DFT results

compound & symmetry & system & method & result \\
\hline
RbMg4P2As & P4/mmm & - & r2SCAN meta-GGA & computed direct band gap 1.886 eV \\
beta-Al$_2$O$_5$Ti & #63 & uniaxial [010] strain of +2.4% & r2SCAN meta-GGA & longest center-to-vertex distance in the O coordination polyhedron 2.147 angstrom; mean lateral strain ε$_{lat}$ -0.531 % \\